According to PBEsol, the band of the antisymmetric N-H stretch of NH2 bonded to Si (2 modes per cell) at the reacting site after the step N-H* + Hf(NMe2)4 → N-Hf(NMe2)3* + HNMe2 on β-Si3N4(0001) (NH2: 6.0 nm⁻², NH: 6.0 nm⁻²) (cell area 1.5 nm²) (remark: not checked against measurements; the product may have lower forms; rough, from few k-points) has an absolute IR intensity A per cell (E ∥ surface, both directions summed) of 49 km/mol.
According to r²SCAN+rVV10, the band of the bend of GeH bonded to three Si (2 modes per cell) at the reacting site before the step H* + H* → H2(g) (at two bonded surface atoms (Si-H and Ge-H)) on H-terminated Si(110) (cell area 1.3 nm²) (remark: not checked against measurements; this method's intensities are noisy on Si and Ge, and weak ones by twofold or more) has an infrared band strength per cell for out-of-plane polarisation of 1.6 km/mol.
At the rev-vdW-DF2 level, the band of the O-H stretch of OH bonded to Ge (one mode per cell) at the reacting site after the step O-H* + SiMe3(NMe2) → O-SiMe3* + HNMe2 on Ge(100)-(2×1), with one OH and one H on each dimer, and every OH on the same side of the row (1.3 nm² cell) (remark: not checked against measurements; the product may have lower forms) shows an infrared band strength per cell for out-of-plane polarisation of 18 km/mol.
According to PBEsol, the band of the symmetric N-C stretch of CH3 bonded to N (mixed with the rock of CH3 bonded to N; one mode per cell) at the reacting site after the step O-H* + SiMe3(NMe2) → O-SiMe2(NMe2)* + CH4 on amorphous SiO2 with 4.1 OH per nm² (1.5 nm² cell) (remark: not checked against measurements; one small patch, and a learned potential made the glass; the product may have lower forms) has an infrared band strength per cell for out-of-plane polarisation of 7.4 km/mol.